DFT results

With DD-PBE0, we obtain for CClN (I4mm) (at 1.5 GPa) a calculated band gap of 8.95 eV.
Calculations on triclinic MgHgSe2 (P1) with HSE yield a calculated band gap of 1.49 eV.
With r²SCAN, we obtain for tetragonal CoPt2 (I4/mmm) a calculated band gap of 0.00 eV.
Calculations on tetragonal Cd4SSe3 (P4/mmm) with DFT-LDA yield a calculated band gap of 0.00 eV.